Simulation summary

Calculations on an O atom (bonded to 1 In, 1 Ga and 1 Zn at 1.83 to 2.18 Å) in amorphous InGaZnO$_{4}$ (quenched structure 4, no defects) with r²SCAN with semicore states (remark: such values missed their lab check; a learned potential made the glass) yield a ¹⁷O quadrupole coupling C_Q (eQV_zz/h) of 5.27 MHz.